## Hf$_{4}$PtSi$_{3}$ [Pm, monoclinic], +1.5% biaxial strain parallel to (001)
PBE results
a-axis lattice constant: 5.394 Å
length of lattice vector b: 3.868 Å
c-axis lattice parameter: 6.978 Å
mass per unit volume: 11.33 g/cm^3
average nearest-neighbor distance ⟨d$_{NN}$⟩: 2.633 Å
shortest center-to-vertex distance in the Hf coordination polyhedron: 2.745 Å

## Cs$_{2}$TlMnF$_{6}$ [R$\bar{3}$m, rhombohedral]
PBE+U results
a-axis lattice constant: 6.402 Å
c-axis lattice parameter: 40.56 Å

## HfZrTi$_{2}$Si$_{4}$ [Pm, monoclinic], +0.75% biaxial strain parallel to (010)
PBEsol results
a-axis lattice constant: 5.160 Å
length of lattice vector b: 3.679 Å
c-axis lattice parameter: 6.761 Å
mass per unit volume: 6.183 g/cm^3
average nearest-neighbor distance ⟨d$_{NN}$⟩: 2.529 Å
shortest center-to-vertex distance in the Hf coordination polyhedron: 2.631 Å

## AuSbTe$_{2}$ [R3m, rhombohedral], -1.5% biaxial strain parallel to (0001)
PBE results
a-axis lattice constant: 4.169 Å
c-axis lattice parameter: 21.97 Å
mass per unit volume: 8.648 g/cm^3
average nearest-neighbor distance ⟨d$_{NN}$⟩: 2.900 Å
shortest center-to-vertex distance in the Te coordination polyhedron: 2.809 Å
maximum first-shell bond length around tellurium: 3.352 Å